First-principles data

formula; space group; method; remark; net magnetic moment μ [Bohr magnetons per atom]
Mo3CrRh11Pt; Amm2; r2SCAN meta-GGA; -; 0.0
GaNV2 MAX phase; -; r2SCAN meta-GGA; -; 0.0
HfO7RuTa; Cc, no. 9; r2SCAN+rVV10; -; 0.0
Nb6Mn6ZnGaSi4; Pmm2; r2SCAN meta-GGA; -; 0.9
Bi2Ge2S5; Pnma, no. 62; r2SCAN+rVV10; -; 0.0
Pd2Si2TiV; Pmn2_1, no. 31; r2SCAN meta-GGA; the magnetic order is undecided; 0.2
BOV3; Cmcm, no. 63; r2SCAN meta-GGA; -; 0.0
Ru2S5Sr; C2/m, no. 12; r2SCAN meta-GGA; the magnetic order is undecided; 0.1